Formula & Space group & Theory & Result \\
\hline
Mn-Ni-Rh-Al compound MnNiRhAl & F$\bar{4}$3m & r2SCAN & site-projected magnetic moment of Mn 3.74 μ_B; site-projected magnetic moment of Ni 0.78 μ_B; site-projected magnetic moment of Rh 0.52 μ_B; site-projected magnetic moment of Al -0.04 μ_B \\
barium platinum silver nitride Ba$_{2}$PtAgN & P4/mmm & r²SCAN+rVV10 & Fermi-level density of states g(E$_{F}$) in the presence of SOC 0.38 per eV per atom \\